Simulation summary

According to r2SCAN, As and Ru on each other's sites in CaRu2As2 (I4/mmm) (charge: 0) has an energy to exchange two nearby atoms of 3.91 eV.
According to r2SCAN, a SmSnZn(0001) slab (P63/mmc) (terminated by a half layer of Sm over Sn) has an outer atoms move out from slab middle (Sm) of -0.44 Å.
At the r2SCAN with HSE06 band edges level, C on the O site (C_O) in C-type yttrium(III) oxide (remark: further charges may be stable) shows a transition level above valence band (0/-1) of 3.42 eV, a transition level below conduction band (0/-1) of 2.23 eV, a transition level above valence band (-1/-2) of 4.20 eV and a transition level below conduction band (-1/-2) of 1.45 eV.
At the r2SCAN level, a calcium metagermanate wollastonite(010) slab (P-1) (terminated by Ge over CaO) shows a calculated gap at face of 3.26 eV.
According to r2SCAN+U, a β-CrO4Sr2(100) slab (terminated by O over Sr (out of SrO) and SrO, from the bulk band edges) has an electron affinity of 1.20 eV.
According to r2SCAN+rVV10, AtCdTe (C2/m) has a calculated band gap of 1.12 eV.
According to r2SCAN with HSE06 band edges, interstitial H in InAlP2 (P-4m2) (in the growth that favours it most) has a formation energy with Fermi level in mid gap of 1.96 eV.
According to r2SCAN+rVV10, a Sb3ScTe6(0001) slab (R-3m) (terminated by Te over 3 Te) has a surface energy of 0.15 J/m².
At the r2SCAN+rVV10 with HSE06 band edges level, H in an interstitial position (H_i) in 3R-molybdenum(IV) selenide shows a transition level above valence band (+1/0) of 1.00 eV and a transition level below conduction band (+1/0) of 0.41 eV.
According to r2SCAN, a neutral Ba-site vacancy (V_Ba) in BaY2O4 (barium yttrium oxide) (Pnma) (under barium-rich conditions) has a formation energy of 7.90 eV.
According to r2SCAN with HSE06 band edges, N on the S site (N_S) in HP3-silicon(IV) sulfide has a transition level above valence band (0/-1) of 1.06 eV and a transition level below conduction band (0/-1) of 3.14 eV.
According to r2SCAN, a 2H delafossite copper indium oxide(10-10) slab (terminated by CuO2 over 2 In) has a surface energy of 0.85 J/m².